Computed values

At the PBE0-D3(BJ) level, the gas-phase reaction In(NEtMe)3 + NH3 → In(NH2)(NEtMe)2 + HNEtMe (remark: not checked against measurements; the saddle lies below the separated products; the reactants first form a complex; the barrier from the reactants' complex may be much higher) shows an activation enthalpy at 298 K (one step, from separated reactants) of -38.5 kJ/mol and an activation entropy at 298 K and 1 bar (one step, from separated reactants) of -162 J/(mol K).
At the optB88-vdW//r²SCAN+rVV10 level, the reaction O-H* + HBpin → O-B(pin)* + H2 (HBpin = pinacolborane) on a-Al2O3 (7.2 OH/nm²) (surface cell area 1.11 nm²) (remark: r2SCAN+rVV10 missed its lab check on barriers; a higher saddle may lie on the way; one patch of a glass that a learned potential made; other bonds change too; the slab has a lower form) shows a transition-state energy (relative to the separated reactants) of -0.47 eV.
At the PBEsol on r²SCAN geometries level, Zn on Ru's site at the coherent twin boundary on (10-12) in ruthenium (P63/mmc) (remark: not checked against measurements; the reference site may not be converged) shows a segregation energy (on the tighter site in the fault plane, negative if bound) of -0.478 eV.
At the r2SCAN level, an O atom (bonded to 4 In; 3.39 Å from the defect) at an O vacancy (charge 0; the missing O was bonded to 1 In, 1 Ga and 1 Zn; nearest metals Ga at 1.5 Å, Zn at 1.8 Å, In at 1.8 Å, In at 3.4 Å and Zn at 3.4 Å) in amorphous InGaZnO4 generated with a cooling rate of 3 K/ps (remark: such values missed their lab check; a learned potential made the glass; the sign means little, as η is near 1) shows a quadrupole coupling C_Q of ¹⁷O of 1.84 MHz and a field-gradient asymmetry η of 0.92.
According to r2SCAN, O-deficient, Fe-doped monoclinic HfO2 (P21/c), 6.25% of cation sites holding Fe and 1.56% of O sites empty for charge neutrality (fully relaxed, single Hf30Fe2O63 SQS) (remark: not checked against measurements) has a mean optical permittivity of 4.63.
At the RPBE//rev-vdW-DF2 level, the reaction C2H6* → 2 CH3* on Mo/N-terminated β-Mo2N(001) shows an energy of the transition state relative to the gas-phase reactant of 2.90 eV.
According to LAK on r²SCAN geometries, an O atom (bonded to 3 In at 2.07 to 2.14 Å) in amorphous In2O3 (defect-free, quenched sample 1) (remark: such values missed their lab check; a learned potential made the glass) has a quadrupole coupling C_Q of ¹⁷O of -3.80 MHz.
According to RPBE//rev-vdW-DF2, the reaction Al(CH3)2(Cp)* → Al(CH3)(Cp)* + CH3* on Al/Sc-terminated Al3Sc(111) has an activation barrier from the adsorbed reactant of 0.49 eV and an energy of the transition state relative to the gas-phase reactant of 0.51 eV.